Calculated properties

r2SCAN meta-GGA predicts that tetragonal Pb<sub>2</sub>SbTaO<sub>6</sub> [P4/mmm, tetragonal] (at the lattice parameters of Ba<sub>2</sub>SbTaO<sub>6</sub>) has a mean distance to the nearest neighbour of 2.230 Å and a mean distance from the Pb site to its 12 nearest neighbours of 2.991 Å.
DFT (PBEsol) predicts that orthorhombic Cu<sub>2</sub>KRbO<sub>4</sub> [Amm2, orthorhombic] ((001) plane strained biaxially by +1.6%) has a lattice constant a of 5.514 Å, a lattice constant b of 4.751 Å, a lattice constant c of 11.46 Å, a density of 3.490 g/cm³, a mean distance to the nearest neighbour of 2.049 Å and a shortest distance from Rb to its first shell of neighbours of 2.728 Å.
revTPSS predicts that cubic Mn<sub>3</sub>Ge [Pm-3m, cubic] has a net moment of 1.5 μB/atom. In the lab, Mn3Ge (D0_22, I4/mmm) shows a saturation moment per atom of 0.23 μB (298 K, composition Mn3.4Ge).
r2SCAN meta-GGA gives trigonal Ni<sub>2</sub>Co [P-3m1, trigonal] (+6.75% [1-100]/[0001] shear strain) a calculated band gap of 0.0 eV.
PBE+D3(BJ) predicts that W3MoS4Te4 [Pm] has a density of states within about 0.4 eV of the Fermi level of 0.327 states/eV per atom.
DFT (PBE) gives tetragonal Ni<sub>3</sub>Co<sub>3</sub>Fe<sub>2</sub> [P-4m2, tetragonal] ((001) in-plane biaxial strain of -2.4%, no out-of-plane cell relaxation) a density of states within about 0.2 eV of the Fermi level of 0.751 states/eV per atom, a spin polarisation near the Fermi level of -56.25 %, a largest spin moment on one atom of 2.682 μB, an energy relative to the unstrained cell of 18.45 meV/atom and a mean in-plane stress, positive in tension of -11.75 GPa.
r2SCAN meta-GGA gives hexagonal VRbBr<sub>3</sub> [P6<sub>3</sub>/mmc, hexagonal] (remark: doubtful) a hole mass (harmonic mean over directions) of 3.445 m_e.
GFN1-xTB (tight binding) gives Ga2AlAs3 [Imm2] (+1% uniaxial strain along [010]) an energy relative to the unstrained cell of 0.553 meV/atom and a uniaxial stress, positive in tension of 0.746 GPa.